{"formula": "C14H14N4O6", "sg": "P-1", "case": "at 1.5 GPa", "xc": "r²SCAN+D3(BJ)", "remark": "doubtful", "electron effective mass [electron masses]": 3.55}
{"formula": "CdSiO3", "sg": "P21/c", "xc": "GGA-PBEsol", "electron effective mass [electron masses]": 0.37}
{"formula": "rhombohedral TaRbCl6", "sg": "R-3m, No. 166", "xc": "SCAN", "electron effective mass [electron masses]": 2.30}
{"formula": "triclinic C20Cl14N4", "sg": "P-1, No. 2", "case": "under an applied pressure of 3 GPa", "xc": "PBEsol+D3(BJ)", "electron effective mass [electron masses]": 1.75}